With r2SCAN with semicore states, we obtain for a Ga atom (bonded to 4 O at 1.80 to 1.93 Å) in amorphous ternary oxide containing gallium and zinc in a mole ratio of 1 to 5 (defect-free, melt-quenched sample 7) (remark: such values missed their lab check; a learned potential made the glass) a ⁷¹Ga QCC (C_Q) of 37.5 MHz.
With r2SCAN meta-GGA, we obtain for a Ga atom (bonded to 5 O; to 4 O without the defect; 3.71 Å from the defect) at an O vacancy holding two H (charge +2; as one H on metal and a hydroxyl; the missing O was bonded to 2 Ga and 1 Zn; nearest metals Ga at 1.8 Å, Ga at 1.9 Å, Zn at 2.6 Å, Ga at 2.9 Å and Ga at 3.7 Å) in non-crystalline In–Ga–Zn oxide with [In]:[Ga]:[Zn] = 1:4:1 (remark: not checked against measurements; a learned potential made the glass; without the cell's charged background, about 0.2 eV higher per unit of positive charge; with the core hole its sign may differ) an initial-state Ga 1s core-level binding energy shift relative to the Ga average in the defect-free film of 0.54 eV and an initial-state Ga 1s core-level shift (CLS) from the same atom's binding energy in the pristine structure of 0.26 eV.
With LAK on r2SCAN geometries, we obtain for a Zn atom (bonded to 4 O; 2.00 Å from the defect) at an O vacancy (charge +2; the missing O was bonded to 1 In and 3 Zn; nearest metals Zn at 1.8 Å, Zn at 2.0 Å, Zn at 2.2 Å, In at 2.4 Å and Ga at 3.5 Å) in amorphous In-Ga-Zn oxide (In:Ga:Zn = 1:1:4) (remark: such values missed their lab check; a learned potential made the glass) a ⁶⁷Zn quadrupole coupling constant (C_Q) of -26.3 MHz.
With r2SCAN on HSE06 geometries, we obtain for La on Al's site next to La on Al's site in alpha-Al2O3 (space group R-3c) (charge +1, spin 1/2, about C1 symmetry, nucleus: O with 2 Al at 1.88 to 1.94 Å and 2 La at 2.20 to 2.41 Å, 2.16 Å from the atom with the most spin) an e²qQ/h for ¹⁷O of -5.43 MHz and a local spin population from Voronoi analysis of 0.355 electrons.
Calculations on Ru replacing Si at the coincidence-lattice interface between Ti(0001) and Si-terminated CoSi₂(111) (area per solute 0.86 nm², surface cell ratio 7:12, relative rotation 10.9°, residual Ti strain -2.2% / -2.2%) with DFT (PBEsol) (remark: the same calculation in r2SCAN missed its lab check; an idealized interface, with no sites tried inside the Ti; the partner has distorted; a lower, rearranged form isn't counted; the interface was relaxed in a higher electronic state; the conductor would break within itself first) yield a ΔW_sep per solute atom (Rice-Wang), solute on the CoSi₂ fracture surface, negative for embrittlement of -0.68 eV.
With HSE06 on r2SCAN geometries, we obtain for an O atom (bonded to 1 In and 3 Zn; to 2 In and 2 Zn without the defect; 2.75 Å from the defect) at interstitial H (charge -1; as a hydroxyl; nearest metals Zn at 2.2 Å, Zn at 2.4 Å, In at 2.5 Å, Zn at 2.7 Å and In at 2.7 Å) in non-crystalline In–Ga–Zn oxide with [In]:[Ga]:[Zn] = 5:1:6 (remark: such values missed their lab check; a learned potential made the glass; it may ionize in a larger cell; metals trap two of the electrons, and in HSE06 such forms are almost never as stable as charge +1) an oxygen-17 quadrupolar coupling C_Q of 1.98 MHz.
With DFT (PBEsol), we obtain for randomly placed Hf atoms on Ta sites in tantalum (Ta) (space group Im3̄m) (12.0 defects per 100 lattice sites) a d_min(Hf–Hf) of 2.91 Å, a minimum interatomic distance r_min for Hf-Ta pairs of 2.78 Å and a d_min(Ta–Ta) of 2.70 Å.
With r2SCAN meta-GGA, we obtain for H interstitial in amorphous In-Y-O (In:Y = 5:1) (total charge -1, r(H–In)₁ = 1.90 Å, r(H–In)₂ = 2.20 Å, r(H···O) = 2.51 Å to the nearest O) (remark: a learned potential made the glass; this method's wavenumbers just missed their lab check) a highest harmonic wavenumber of H of 1292 1/cm and a Bader charge of the hydrogen atom of -0.50 e.